YbRh₂ (Fd3̄m)
functional: DFT-HSE06
calculated energy band gap: 0.0 eV

K2ScTiAs2O (Immm)
functional: DFT-HSE06
calculated energy band gap: 0.0 eV

DyPt₃B (P4mm)
functional: DFT-r2SCAN
remark: 4f levels left out
calculated energy band gap: 0.0 eV

Ba₃CaRu₂O₉ (P3̄m1)
functional: GW (G₀W₀@r²SCAN)
calculated energy band gap: 2.0 eV

CsRbS (P4/nmm)
functional: r²SCAN+rVV10
calculated energy band gap: 2.3 eV

CaNi₄SbP₂ (P4/mmm)
functional: DFT-r2SCAN
calculated energy band gap: 0.0 eV

Pd₆Pt₂Ge (P1̄)
functional: DFT-HSE06
calculated energy band gap: 0.0 eV

Tl₂PuTa₃O₁₂ (R3̄m)
functional: DFT-HSE06
calculated energy band gap: 2.4 eV

ScZr₂NiCu₂In₃ (Amm2)
functional: DFT-r2SCAN
calculated energy band gap: 0.0 eV

MnRhSe₂ (Pmm2)
functional: DFT-HSE06
calculated energy band gap: 0.0 eV

ScSbS₃ (P2₁/m)
functional: DFT-HSE06
calculated energy band gap: 1.3 eV

C₁₈H₁₄F₄I₂N₄ (C2/m)
functional: DFT-HSE06
calculated energy band gap: 3.7 eV

K₄BaPu₃O₁₂ (Im3̄m)
functional: DFT-HSE06
calculated energy band gap: 2.0 eV

ordered ScIn₀.₅Al₂.₅ (Amm2)
functional: DFT-r2SCAN
calculated energy band gap: 0.0 eV

BiNiF₆ (P312)
functional: DFT-HSE06
calculated energy band gap: 0.2 eV

Na₄TlF₅ (C2/m)
functional: DFT-HSE06
calculated energy band gap: 4.0 eV